{"compound": "cesium hexafluorobromate(V) (CsBrF6)", "space_group": "R-3m, #166", "method": "HISS+SOC", "calculated minimum direct band gap [eV]": 5.827}
{"compound": "Al3BP3As", "space_group": "Pmm2, #25", "method": "HSE12", "calculated minimum direct band gap [eV]": 1.744}
{"compound": "lithium aluminum disulfide (LiAlS2)", "space_group": "P3m1, #156", "method": "r2SCAN", "calculated minimum direct band gap [eV]": 3.842}
{"compound": "ordered Ba2Si0.5Ge0.5", "space_group": "R-3m, #166", "method": "HSE06", "calculated minimum direct band gap [eV]": 0.386}
{"compound": "hexagonal Ga2S3", "space_group": "P61", "system": "+2% biaxial strain in the (0001) plane, other dimensions held", "observed": "unstrained Ga2S3 (Cc): band gap = 3.2 eV", "method": "GW (G0W0@PBEsol)", "calculated minimum direct band gap [eV]": 3.015}
{"compound": "BiP3O4F4", "space_group": "P1, #1", "method": "HSE06+D3(BJ)", "calculated minimum direct band gap [eV]": 4.495, "direction-averaged hole mass mh (harmonic mean) [m_e]": 1.826, "Voigt–Reuss–Hill shear modulus [GPa]": 11.90, "aggregate Young's modulus Y (VRH) [GPa]": 29.49, "polycrystalline Poisson's ratio ν (Hill average)": 0.239}
{"compound": "KNaCdTe2", "space_group": "I-4m2", "method": "DD-r²SCANH+SOC", "calculated minimum direct band gap [eV]": 2.183}
{"compound": "Cd2HfO4", "space_group": "C2/m", "method": "HSE06", "calculated minimum direct band gap [eV]": 3.242}
{"compound": "MgCd3S2Se2", "space_group": "R3m", "system": "+1% biaxial strain in the (0001) plane", "method": "mTASK", "calculated minimum direct band gap [eV]": 1.625}
{"compound": "Zn2SeTe", "space_group": "R3m", "system": "+3% biaxial strain in the (0001) plane", "observed": "unstrained ZnSe0.5Te0.5 (alloy, F-43m): band gap = 2.12 eV", "method": "HSE06", "calculated minimum direct band gap [eV]": 1.499}
{"compound": "InGa5Al2P8", "space_group": "R3m, #160", "system": "using the InGa5Al2As8 cell parameters", "method": "HSE06", "calculated minimum direct band gap [eV]": 1.478}
{"compound": "SrPdF6", "space_group": "Fm-3m", "method": "r²SCAN+SOC", "calculated minimum direct band gap [eV]": 2.619}